DFT results

Calculations on Sn solute in ScAl (Pm$\bar{3}$m) (element-rich limits at μ$_{i}$ = μ$_{i}$(pure element) or where a vacancy formation energy reaches zero, other compounds neglected) with r²SCAN (remark: this method missed its lab check; may not be converged with the cell's size; this route is in doubt) yield an equilibrium activation energy of diffusion by Sc vacancies, from its most stable site (Sc-rich) of 4.63 eV and an equilibrium activation energy of diffusion by Sc vacancies, from its most stable site (Al-rich) of 1.68 eV.